Si substituting for Cu at the (112)[1-10] symmetric tilt grain boundary in θ-CuAl2 (one solute atom per 0.83 nm²) was studied in PBEsol (remark: not checked against measurements), where its segregation energy from a substitutional site in bulk CuAl2 (negative if bound) (most stable site) equals 0.20 eV.